Simulation summary

Formula; Symmetry; Case; Functional; Remark; Result
ordered Hg₀.₂Zn₀.₈S₀.₂Te₀.₈; Imm2, no. 44; (100) face, 8.5 Å thin film; r2SCAN; -; ionisation energy 5.61 eV
La₆As₂P₃Se; P1̄, no. 2; silicon-for-arsenic substitution, 1 out of 6; LDA; doubtful: the average over energy may be far from the value at the Fermi level itself, and can even change the other way; density of states within about 0.4 eV of the Fermi energy 0.215 states/eV per atom